Compound  Space group  Case  Functional  Result
SnSiO4  P63mc  -  DFT-HSE06  electron band mass 0.50 m_0
(0 1 0) monoclinic lithium metaplumbate surface  C2/c  9.3 Å film  DFT-r2SCAN  calculated energy band gap 1.59 eV